First-principles data

monoclinic Sc2TaWC4 [P2/m] / DFT (r2SCAN) / Drude plasma frequency 4.88 eV / rms Fermi velocity ⟨v_F²⟩^(1/2) 6.64 ×10⁵ m/s / ρ·λ 14.0 ×10⁻¹⁶ Ω m² / minimum unscreened plasma frequency 4.61 eV / Drude plasma energy (maximum over directions) 5.05 eV / ρ × λ (best axis) 13.4 ×10⁻¹⁶ Ω m²
monoclinic PbTcO4 [P21/c] / DFT (r2SCAN) / Drude plasma frequency 0.71 eV / rms Fermi velocity ⟨v_F²⟩^(1/2) 1.50 ×10⁵ m/s / ρ·λ 164 ×10⁻¹⁶ Ω m² / minimum unscreened plasma frequency 0.60 eV / Drude plasma energy (maximum over directions) 0.86 eV / ρ × λ (best axis) 128 ×10⁻¹⁶ Ω m²
orthorhombic TiNiAl [Amm2] / DFT (r2SCAN) / Drude plasma frequency 2.37 eV / rms Fermi velocity ⟨v_F²⟩^(1/2) 2.13 ×10⁵ m/s / ρ·λ 20.2 ×10⁻¹⁶ Ω m² / minimum unscreened plasma frequency 2.25 eV / Drude plasma energy (maximum over directions) 2.47 eV / ρ × λ (best axis) 18.4 ×10⁻¹⁶ Ω m²
BaAg2 [I41/amd] / DFT (r2SCAN) / Drude plasma frequency 3.68 eV / rms Fermi velocity ⟨v_F²⟩^(1/2) 5.84 ×10⁵ m/s / ρ·λ 23.3 ×10⁻¹⁶ Ω m² / minimum unscreened plasma frequency 3.11 eV / Drude plasma energy (maximum over directions) 4.62 eV / ρ × λ (best axis) 15.3 ×10⁻¹⁶ Ω m²
trigonal Ta6C5 [P3112] / DFT (r2SCAN) / Drude plasma frequency 2.72 eV / rms Fermi velocity ⟨v_F²⟩^(1/2) 3.62 ×10⁵ m/s / ρ·λ 26.5 ×10⁻¹⁶ Ω m² / minimum unscreened plasma frequency 2.19 eV / Drude plasma energy (maximum over directions) 2.95 eV / ρ × λ (best axis) 21.6 ×10⁻¹⁶ Ω m²
YSc2Pt [Immm] / DFT (r2SCAN) / Drude plasma frequency 4.24 eV / rms Fermi velocity ⟨v_F²⟩^(1/2) 3.82 ×10⁵ m/s / ρ·λ 11.6 ×10⁻¹⁶ Ω m² / minimum unscreened plasma frequency 3.86 eV / Drude plasma energy (maximum over directions) 4.87 eV / ρ × λ (best axis) 10.9 ×10⁻¹⁶ Ω m²
rhombohedral Ti2Cr3Co [R-3m] / DFT (r2SCAN) / Drude plasma frequency 3.59 eV / rms Fermi velocity ⟨v_F²⟩^(1/2) 2.88 ×10⁵ m/s / ρ·λ 11.7 ×10⁻¹⁶ Ω m² / minimum unscreened plasma frequency 3.30 eV / Drude plasma energy (maximum over directions) 3.73 eV / ρ × λ (best axis) 10.9 ×10⁻¹⁶ Ω m²
Sr2TlN [Cmcm] / r2SCAN+rVV10 / Drude plasma frequency 2.73 eV / rms Fermi velocity ⟨v_F²⟩^(1/2) 4.33 ×10⁵ m/s / ρ·λ 30.8 ×10⁻¹⁶ Ω m² / minimum unscreened plasma frequency 0.83 eV / Drude plasma energy (maximum over directions) 3.91 eV / ρ × λ (best axis) 16.2 ×10⁻¹⁶ Ω m²